First-principles data

crystal & symmetry & system & method & remark & conduction-band effective mass [m_0] & experiment \\
\hline
La2SnBr2 & R-3m & - & r2SCAN+rVV10 & - & 0.37 & - \\
GaBr2I & C2/m & at 6 GPa & r2SCAN meta-GGA & doubtful & 1.03 & - \\
Rb2ZnSnTe4 & I-42m & -0.5% uniaxial strain along [001] & GLLB-SC & - & 0.37 & - \\
SnGeSe2 & Pm & +1.5% uniaxial strain along [010] & DFT-LDA & - & 0.28 & - \\
CHP5O3 & Cc & - & TASK & - & 0.80 & - \\
MgCdZn2O4 & R3m & - & DFT-LDA & - & 0.15 & - \\
RbCoO2 & P63/mmc & - & HSE06 hybrid DFT & - & 1.24 & - \\
Ga6AlInAs7Sb & Cm & -1.5% uniaxial strain along [001], other dimensions held & DFT (PBEsol) & - & 0.03 & - \\
C2H6Hg2O6Se2 & C2/c & at 6 GPa & r2SCAN+D3(BJ) & - & 0.47 & - \\
Ga2BPAs2 & Imm2 & - & DFT (PBEsol) & doubtful: the gap is so narrow that the bands may be inverted & 0.32 & - \\
Mg2FeH6 & Fm-3m & - & DFT (PBEsol) & - & 0.87 & - \\
fcc Ar & - & at 1.5 GPa & HSE06+D3 & - & 0.53 & Ar (solid, Fm-3m) at ambient pressure: electron mass 0.5 m_e (from Wannier series of Xe impurity, impurity exciton spectra) \\
Sn5Ge3O8 & P4mm & -2.4% biaxial strain in the (001) plane & rev-vdW-DF2 & - & 0.28 & - \\
LaYCN2O2 & P3m1 & - & DFT-LDA & - & 0.89 & - \\
Zn2Al2N2SO & Pm & on the lattice of Zn2Ga2N2SO & HSE06 hybrid DFT & - & 0.27 & - \\
TlNiRhCl6 & P-31m & - & r2SCAN+rVV10 & doubtful & 5.65 & - \\
C16H12N8O2 & P-1 & - & rVV10 & doubtful & 3.88 & - \\
C12H16Cl4N2O6Pt & P-1 & - & r2SCAN+D3(BJ) & - & 2.31 & - \\
In2Al3AsP4 & R3m & -0.8% biaxial strain in the (0001) plane & r2SCAN meta-GGA & - & 0.35 & - \\
Tl3WO3F3 & R3 & - & BEEF-vdW & - & 0.89 & - \\
HgGaF5 & Immm & - & HLE17 & - & 0.51 & - \\
Sc6YInAl4N12 & Cm & - & DFT (PBEsol) & doubtful: two programs disagree under PBEsol & 0.39 & - \\
FrK2AgAu2Bi2 & C2/m & - & r2SCAN meta-GGA & - & 0.23 & - \\
Cs2AgBiBr6 double perovskite & - & at 4.5 GPa & DFT (PBEsol) & - & 0.27 & - \\